Simulation summary

formula; system; functional; remark; result
α-quartz SiO2(0001) with 9.7 Q2 silanols (OH groups) per nm²; etch step (*O)2Si(OH)2 + HF(g) + MeOH(g) → (*O)2SiF(OH) + CH3OH(g) + H2O(g) (HF replacing OH, with MeOH as the proton's relay), 1.44 nm² cell; transition-state theory on HSE06-D3(BJ)//r2SCAN+rVV10; "r2SCAN+rVV10 missed its lab check on barriers; the products lie above the transition state"; "log10 k_ads→TS (s⁻¹) at 25 °C, adsorbed state as reactant -1.8; log10 k_ads→TS (s⁻¹) at 250 °C, adsorbed state as reactant 4.3; log10 k_ads→TS (s⁻¹) at 600 °C, adsorbed state as reactant 7.5"
H-passivated Ge(100)-(2×1), each dimer atom bonded to one H; reaction Ge-H* + SiCl4 → Ge-Cl* + SiHCl3 (ligand's swap with surface hydrogen), 1.28 nm² cell; transition-state theory on ωB97M-V//r2SCAN+rVV10 with a CCSD(T) cluster correction; not checked against measurements; "log10 k_ads→TS (k in s⁻¹) at 300 °C -3.3; log10 k_ads→TS (k in s⁻¹) at 400 °C -1.0"